First-principles data

We ran HSE06 on Ta2Nb7 (C2/m, #12) and found that its density of states within about 0.2 eV of the Fermi energy is 1.168 states/eV per atom.
When LaRh2B2C (I4/mmm) (on the lattice of LaRh2B2N) is calculated with r2SCAN, the density of states within about 0.2 eV of the Fermi energy is 0.336 states/eV per atom.
We ran rMS-RPBEl on Ag2CuSbS4 (I-42m, #121) and found that its density of states within about 0.2 eV of the Fermi energy is 0.060 states/eV per atom.
When ZrPd5 (Cmmm, #65) is calculated with vdW-DF3-opt2, the density of states within about 0.2 eV of the Fermi energy is 0.426 states/eV per atom.